At the DFT (LDA) level, trigonal Al3PAs2 (space group P3m1, trigonal) shows a volume of 21.5 Å³/atom.